Simulation summary

crystal & symmetry & system & theory & remark & result \\
\hline
TiRhSn(100) surface & F-43m, cubic & - & PBEsol & - & surface energy γ 1.44 J/m^2 \\
LiVO(AsO4) & P21/m & neutral O vacancy, O-rich & r2SCAN+U & - & formation energy E$_f$ 2.73 eV \\
B11 TiAu(001) surface & - & - & r2SCAN & - & workfunction 4.80 eV \\
Ca$_{16}$NiSi$_7$O$_{32}$ & P1, triclinic & - & r2SCAN & the magnetic order is undecided & magnetization M 0.07 μB/atom \\
zinc-blende MgSe & F-43m & - & r2SCAN & - & magnetization M 0.00 μB/atom \\
BiMnO3 & Pnma & - & r2SCAN & - & equilibrium morphology flatness 1.083; average surface energy γ$_{avg}$ of the Wulff particle 0.76 J/m^2; energy of formation for a particle 5 nanometres in size -1.591 eV per atom; sphericity of the Wulff shape 0.94 \\
MgSb2Te4 & R-3m & - & HSE06 & - & theoretical minimum direct energy gap 0.77 eV; theoretical energy gap including spin-orbit interaction 0.47 eV \\
Ta$_2$Cr$_2$C$_3$ & R-3m, rhombohedral & - & PBEsol & - & G 111 GPa; E 295 GPa \\
Cs$_4$Ge$_3$I$_{10}$ & I4/mmm, tetragonal & - & r2SCAN+rVV10 & - & cell volume per atom 42.8 Å³ per atom \\
Zn$_3$BeO$_4$ & I-42m, tetragonal & - & r2SCAN & - & bulk elastic modulus 164 GPa \\
Ti$_2$CSe & P6$_3$/mmc, hexagonal & - & r2SCAN & - & elongation of the crystal's equilibrium form 1; equilibrium morphology flatness 1.124; dominant facet family's share of the equilibrium crystal shape (ECS) area 42 %; average surface energy γ$_{avg}$ of the Wulff particle 1.52 J/m^2; energy of formation for a particle 5 nanometres in size -1.055 eV per atom; sphericity of the Wulff shape 0.92 \\
ordered Mg$_{0.5}$Hg$_{0.5}$Te & R3m, rhombohedral & - & r2SCAN, from the elastic constants & - & longitudinal sound velocity v$_l$ (polycrystalline average) 3.13 km/s; polycrystalline transverse sound velocity 1.53 km/s; elastic Debye temperature 156 K \\